First-principles data

formula & space group & system & functional & remark & result \\
\hline
hafnium monosilicide & Pnma & 0.2 at% Si above stoichiometry & RPBE + dilute-defect thermodynamics & the same calculation in r2SCAN missed its lab check on diffusion in compounds; a lower path may exist & apparent activation energy for a-axis diffusion by the Hf vacancy mechanism at 300 °C, vacancy formation plus migration 4.34 eV; total effective activation energy Q$_a$ for diffusion parallel to the a axis by the Si antisite/vacancy defect pair at 300 °C, sum of formation and migration terms 4.03 eV; effective diffusion activation energy parallel to a at 300 °C, divacancy mechanism, including formation and migration terms 5.51 eV; effective activation energy for Hf interstitial-mediated diffusion along the a axis at 300 °C (formation + migration) 10.76 eV \\
dihafnium silicide & I4/mcm & 0.2 at% Hf above stoichiometry & PBEsol + dilute-defect thermodynamics & the same calculation in r2SCAN missed its lab check on diffusion in compounds & effective activation energy of Hf vacancy diffusion along the c axis at 300 °C (formation + migration) 6.88 eV; effective activation energy of Si vacancy diffusion along the c axis at 300 °C (formation + migration) 2.12 eV; effective activation energy for diffusion along c via the Hf antisite-vacancy pair at 300 °C (formation + migration) 2.43 eV; effective activation energy for diffusion along c via the Si antisite-vacancy pair at 300 °C (formation + migration) 11.93 eV; total effective activation energy along c for diffusion by vacancy pairs (divacancies) at 300 °C, formation plus migration 5.82 eV; c-axis effective activation energy for diffusion mediated by Si interstitials at 300 °C, E$_f$ + E$_m$ 7.04 eV \\